Simulation summary

Q: What does GGA-PBEsol give for NbTaSi2C4 in P3m1, no. 156 (P3m1 order with 30% unlike pairs)?
A: The formation energy from the elements is 0.08 eV per atom.

Task: estimate the PBE+D3(BJ) result for Bi3SbSe6 in R-3m, no. 166.
Answer: formation energy from the elements -0.37 eV per atom

Q: What does PET-OMAD-S (machine-learned potential) give for HfSi7C8 in P3m1, no. 156?
A: The formation energy from the elements is -0.18 eV per atom.

Task: estimate the GGA-PBEsol result for Heusler Fe2MnSi.
Answer: formation energy from the elements -0.42 eV per atom